Computed values

Calculations on the Pd<sub>Co</sub> defect in tetragonal Co<sub>2</sub>ZnGe in P4/mmm, no. 123 (substitution level 1/16) with BEEF-vdW (remark: doubtful: the cells may be in different spin or electronic states, so their differences needn't come from the stated change) yield an electronic density of states near the Fermi level (within about 0.4 eV) of 0.592 states/eV per atom. With vdW-DF-cx, we obtain for the (100) facet of tetragonal NaBGeO<sub>4</sub> in I-4, no. 82 (12.1 Å slab) an IP of 6.44 eV. With PBE0+SOC, we obtain for the Sb<sub>P</sub> defect in orthorhombic KAu<sub>2</sub>PSe<sub>4</sub> in I222, no. 23 (substitution level 1/4) a calculated largest gap near E<sub>F</sub> of 2.011 eV and a calculated E<sub>LUMO</sub> − E<sub>HOMO</sub> of 2.011 eV. With B1WC, we obtain for trigonal Sn<sub>2</sub>Ge<sub>13</sub>Si in P3m1, no. 156 (remark: doubtful) a calculated E<sub>LUMO</sub> − E<sub>HOMO</sub> of 0.121 eV.